First-principles data

[HSE06 hybrid DFT] Cd2Sn2HgTe5 (P-1): computed energy gap = 0.00 eV
[HSE06+D3(BJ)] C10H12Cl2CuN4O2 (P-1): computed energy gap = 3.14 eV
[LAK] Nb7Pt (I4/mmm): computed energy gap = 0.00 eV
[GGA-PBEsol] Ba2Ir3Pt (C2/c): computed energy gap = 0.00 eV